Calculated properties

According to r²SCAN+SOC, CsLiPbF6 in P312 has a magnitude of the valence-band spin splitting of 2 meV and a spin splitting Δ$_{CB}$ of 0.00 meV.
According to r²SCAN+U+rVV10, Cs$_2$RbCoCl$_6$ in Fm$\bar{3}$m has an average Bader charge of Cs of 0.88 e, an average Bader charge of Rb of 0.85 e, an average Bader charge of Co of 1.23 e and an average Bader charge of Cl of -0.64 e.
According to r²SCAN shifted to the HSE06 gap, Li3AlBi2 in Ibam has a n(0) of 3.59, a high-frequency dielectric constant ε$_∞$ of 12.9, a real refractive index (589 nm) of 4.36, a zero-frequency electronic birefringence Δn(0) of 0.338, a 589 nm birefringence of 0.711 and a photon energy hν at the 1 per micron onset of direct absorption of 1.26 eV.
According to r²SCAN, PbPdF$_5$ in C2/c has a conduction-band effective mass of 1.30 m₀.
At the r²SCAN level, NiZn$_2$ in Pnma shows an average Bader volume of Ni of 12.7 Å³ and an average Bader volume of Zn of 12.1 Å³.
According to r²SCAN, MgTi$_4$S$_8$ in C2/m has a Ti 3d partial density of states at the Fermi level per eV per Ti atom of 1.25 and a S 3p partial density of states at the Fermi level per eV per S atom of 0.11.
According to r²SCAN, RaBe$_2$Si$_2$O$_7$ in Pmn2$_1$ has a calculated minimum vertical band gap in the presence of SOC of 6.50 eV.
At the r²SCAN level, HfZrNiSi2 in C2/m shows an average Bader charge of Hf of 1.39 e, an average Bader charge of Zr of 1.52 e, an average Bader charge of Ni of -0.89 e and an average Bader charge of Si of -1.01 e.